DFT results

formula	space group	method	energy at which direct absorption first reaches 1 per micrometre [eV]	theoretical absorption onset energy minus bandgap [eV]	energy at which direct absorption first reaches 10 per micrometre [eV]	direct absorption coefficient at 589 nm [per μm]	ideal solar cell efficiency η (thickness L = 0.5 μm, direct absorption) [%]
C<sub>16</sub>H<sub>20</sub>CoO<sub>10</sub>	P-1, triclinic	r²SCAN+rVV10 shifted to the HSE06 gap	5.08	1.50	5.12	0.00	0.0
C14H18BrNO3S	P-1	r²SCAN+rVV10 shifted to the HSE06 gap	5.04	0.01	5.06	0.00	0.0